formula; space group; theory; formation enthalpy [eV atom⁻¹]
WNi₂Si₂; I4/mmm, No. 139; DFT (r2SCAN); -0.21